ordered K₀.₂₅Na₁.₇₅O (space group Imm2, no. 44) by DFT (LDA) (remark: doubtful: it includes the strain energy of another functional's geometry) -> alloy formation enthalpy from the P42/mnm parent compounds K₂O and Na₂O 12.78 meV per atom
KNaO (space group Cmmm, no. 65) by RPA@r2SCAN -> alloy formation enthalpy from the P42/mnm parent compounds K₂O and Na₂O 15.92 meV per atom